DFT results

compound & case & method & remark & isotropic ²⁷Al HFCC [MHz] & ²⁷Al anisotropic hyperfine constant b (A∥ = a + 2b) [MHz] \\
\hline
corundum (Al2O3) & complex formed by Y incorporated on the Al sublattice and Ca incorporated on the Al sublattice (Y_Al–Ca_Al), charge 0, spin 1/2, about C1 symmetry, nucleus: Al with 6 O at 1.85 to 1.98 Å, 1.87 Å from the atom with the most spin & PBEsol on HSE06 geometries & the isotropic part lacks core polarization & -12.4 & 0.60 \\
w-AlN & complex formed by Zr incorporated on the Al sublattice and Y incorporated on the Al sublattice (Zr_Al–Y_Al), charge 0, spin 1/2, about Cs symmetry, nucleus: Al with 4 N at 1.84 to 1.90 Å, 5.59 Å from the atom with the most spin, mean of 2 alike & r2SCAN on HSE06 geometries & rough, as it's sensitive to the k-mesh; the isotropic part lacks core polarization & 4.35 & 0.26 \\